First-principles data

At the RPBE//rev-vdW-DF2 level, *CH$_{3}$C(CH$_{2}$)CH$_{3}$ → *CH$_{3}$C(CH)CH$_{3}$ + *H on Al$_{3}$Ti(110) (Al-terminated) (remark: the surface itself rearranges; the reactant is unbound in this method, so this means little) shows an activation barrier from the adsorbed reactant of 1.60 eV.

According to RPBE//rev-vdW-DF2, the dissociation of adsorbed Co(CO)$_{3}$(NO) into adsorbed Co(CO)$_{3}$ and NO on the Si-terminated CoSi$_{2}$(111) surface precovered with 16.1 silicon atoms per nm² (surface cell area 1.12 nm²) (remark: the reactant is unbound in this method, so this means little) has an activation barrier from the adsorbed reactant of 0.88 eV.

According to RPBE//rev-vdW-DF2, ring opening of adsorbed cyclo[C(O)CCHCHCCHCHCH$_{2}$] to CCHCHCCHCHCH$_{2}$CO* on Rh(211) has an activation barrier from the adsorbed reactant of 0.34 eV.

According to optB88-vdW//rev-vdW-DF2, the reaction Ti(CH3CH(CH3)O)3(NH)* → Ti(CH3CH(CH3)O)2(NH)* + CH3CH(CH3)O* on N/Ti-terminated TiN(100) (remark: the same calculation in rev-vdW-DF2 missed its lab check) has an activation barrier from the adsorbed reactant of 1.33 eV.

At the optB88-vdW//rev-vdW-DF2 level, the reaction Mo((CH3)3CN)2Cl2* → Mo(CH3C(CH2)(CH3)N)((CH3)3CN)Cl2* + H* on Mo(110) (remark: the same calculation in rev-vdW-DF2 missed its lab check; it probably has a faster way to split) shows an activation barrier from the adsorbed reactant of 0.81 eV and an energy of the transition state relative to the gas-phase reactant of -4.73 eV.

At the optB88-vdW//rev-vdW-DF2 level, the reaction CH3N(CH3)CHCH(CH3)O* → CH3CHCHN(CH3)CH3* + O* on Ni/Si-terminated NiSi(111) (remark: the same calculation in rev-vdW-DF2 missed its lab check) shows an activation barrier from the adsorbed reactant of 1.04 eV.

According to RPBE//rev-vdW-DF2, MoO$_{2}$I* → MoO$_{2}$* + I* on the Si-terminated (10$\bar{1}$1) surface of hexagonal MoSi$_{2}$ (remark: the barrier may be too low, as DFT didn't follow the whole path) has an activation barrier from the adsorbed reactant of 0.68 eV.

At the RPBE//rev-vdW-DF2 level, the fragmentation of adsorbed CH$_{2}$OH into CH$_{2}$ and OH adspecies on Al-terminated Al$_{3}$Ta(110) shows an activation barrier from the adsorbed reactant of 0.69 eV.

At the r2SCAN+rVV10//rev-vdW-DF2 level, *SiF$_{2}$CH$_{3}$ → *SiFCH$_{3}$ + *F over Ru(0001) (remark: the same calculation in rev-vdW-DF2 missed its lab check) shows an activation barrier from the adsorbed reactant of 1.08 eV.

According to optB88-vdW//rev-vdW-DF2, the reaction IrO(cod)* → IrO* + cod* on Ir(211) (cod: 1,5-cyclooctadiene) (remark: the same calculation in rev-vdW-DF2 missed its lab check) has an activation barrier from the adsorbed reactant of 0.81 eV.

At the RPBE//rev-vdW-DF2 level, the reaction Al(C2H5)2(hfac)* → Al(C2H5)(hfac)* + C2H5* on Al-terminated θ-CuAl2(001) (hfac: hexafluoroacetylacetonate) (remark: the barrier may be too low, as DFT didn't follow the whole path) shows an activation barrier from the adsorbed reactant of 0.56 eV and an energy of the transition state relative to the gas-phase reactant of 0.02 eV.

At the RPBE//rev-vdW-DF2 level, the reaction SiH3CH2CHCH2* → SiH2CH2CHCH2* + H* on Si-terminated PtSi(011) (axes b < a < c) (remark: the saddle has no imaginary mode on a rigid slab; the barrier may be too low, as DFT didn't follow the whole path) shows an activation barrier from the adsorbed reactant of 0.63 eV and an energy of the transition state relative to the gas-phase reactant of -0.17 eV.

At the r2SCAN+rVV10//rev-vdW-DF2 level, the surface dissociation step HCN* + * → CN* + H* on Al/Ir-terminated IrAl(110) (remark: the same calculation in rev-vdW-DF2 missed its lab check) shows an activation barrier from the adsorbed reactant of 1.03 eV and an energy of the transition state relative to the gas-phase reactant of -0.51 eV.

At the r2SCAN+rVV10//rev-vdW-DF2 level, the reaction CH3C(O)CC(CH3)O* → CH3CCC(CH3)O* + O* on Ru/Si-terminated CsCl-type RuSi(110) (remark: the same calculation in rev-vdW-DF2 missed its lab check) shows an activation barrier from the adsorbed reactant of 0.92 eV.

According to rev-vdW-DF2, the surface dissociation step CH$_{3}$NC* + * → CH$_{2}$NC* + H* on Al/Rh-terminated RhAl(110) (remark: this method missed its lab check; the barrier may be too low, as DFT didn't follow the whole path) has an activation barrier from the adsorbed reactant of 1.40 eV.

According to rev-vdW-DF2, the surface dissociation step AlH(CH$_{3}$)Cl* + * → AlH(CH$_{3}$)* + Cl* on Al/Sc-terminated Al$_{3}$Sc(111) (remark: this method missed its lab check) has an activation barrier from the adsorbed reactant of 0.03 eV and an energy of the transition state relative to the gas-phase reactant of -1.68 eV.

According to r2SCAN+rVV10//rev-vdW-DF2, the fragmentation of cyclo[CH(SiI$_{2}$)CHCHCHCH] into cyclopentadienyl and SiI$_{2}$ (all species adsorbed) on the (021) plane of C49-TiSi$_{2}$ (Si termination, axes ordered a < c < b) (remark: the same calculation in rev-vdW-DF2 missed its lab check) has an activation barrier from the adsorbed reactant of 1.42 eV.

At the r2SCAN+rVV10//rev-vdW-DF2 level, the elementary step CH$_{2}$OH* → CH$_{2}$* + OH* on CoSi(100) with mixed Co/Si termination (remark: the same calculation in rev-vdW-DF2 missed its lab check; the slab's lower magnetic state isn't used) shows an activation barrier from the adsorbed reactant of 0.20 eV.

According to rev-vdW-DF2, the surface dissociation step CH$_{3}$NH* + * → CH$_{3}$N* + H* on Al/Ni-terminated NiAl(110) (remark: this method missed its lab check) has an activation barrier from the adsorbed reactant of 0.81 eV.

At the r2SCAN+rVV10//rev-vdW-DF2 level, SiHF* ⟶ SiH* + F* at the Si-terminated (011) facet of RhSi (MnP structure type, lattice constants b < a < c) (remark: the same calculation in rev-vdW-DF2 missed its lab check) shows an activation barrier from the adsorbed reactant of 0.51 eV.

According to r2SCAN+rVV10//rev-vdW-DF2, decomposition of surface-bound CH to atomic C and H on the silicon-terminated (110) facet of Mo$_{3}$Si (remark: the same calculation in rev-vdW-DF2 missed its lab check) has an activation barrier from the adsorbed reactant of 1.41 eV.

At the optB88-vdW//rev-vdW-DF2 level, the reaction COOH* → CO* + OH* on Al-terminated γ-TiAl(110) (remark: the same calculation in rev-vdW-DF2 missed its lab check) shows an activation barrier from the adsorbed reactant of 0.03 eV.

At the r2SCAN+rVV10//rev-vdW-DF2 level, the reaction NiCp(NO)* → Ni(Cp)* + NO* on Ni(111) (remark: the same calculation in rev-vdW-DF2 missed its lab check) shows an activation barrier from the adsorbed reactant of 0.52 eV and an energy of the transition state relative to the gas-phase reactant of -2.05 eV.

At the RPBE//rev-vdW-DF2 level, the reaction Mo(NH2)I3* → Mo(NH2)I2* + I* on Mo/N-terminated β-Mo2N(001) (remark: the program warned about an electronic state; close to its periodic image, so may depend on the cell's size; further bonds break past the saddle; the top lies below the separated reactants or products) shows an activation barrier from the adsorbed reactant of -0.02 eV.